Computed values

Hf2NiBeSi2 (space group P-6m2) / DFT-r2SCAN / net moment: 0.00 μB/atom
orthorhombic PdNa2Sb2 (space group Cmcm, No. 63) / r²SCAN+rVV10 / net moment: 0.00 μB/atom
CoH (space group Fm-3m) / DFT-r2SCAN / net moment: 0.00 μB/atom
Ba3HfS5 (space group I4/mcm) / r²SCAN+rVV10 / net moment: 0.00 μB/atom
rhombohedral rubidium tin bromide (space group R3c, No. 161) / r²SCAN+rVV10 / net moment: 0.00 μB/atom
trigonal Rb2SrTe2O6 (space group P-3, No. 147) / DFT-r2SCAN / net moment: 0.00 μB/atom
spinel Sc2ZnO4 / DFT-r2SCAN / net moment: 0.00 μB/atom
hexagonal BeNaAs (space group P6_3/mmc, No. 194) / r²SCAN+rVV10 / net moment: 0.00 μB/atom
monoclinic aluminum tantalate (space group P2/c, No. 13) / DFT-PBEsol / net moment: 0.00 μB/atom
K2RhGaH6 (space group Fm-3m) / DFT-r2SCAN / net moment: 0.00 μB/atom
orthorhombic Li8Sb3 (space group Immm, No. 71) / r²SCAN+rVV10 / net moment: 0.00 μB/atom
ZnAl (space group P4/mmm) / DFT-r2SCAN / net moment: 0.00 μB/atom
monoclinic Ti2CN (space group C2/m, No. 12) / DFT-r2SCAN / net moment: 0.00 μB/atom
orthorhombic PdGe2 (space group Cmce, No. 64) / DFT-r2SCAN / net moment: 0.00 μB/atom
BNTe (space group P321) / DFT-r2SCAN / net moment: 0.00 μB/atom
hexagonal In2SrAs2 (space group P6_3/mmc, No. 194) / DFT-r2SCAN / net moment: 0.00 μB/atom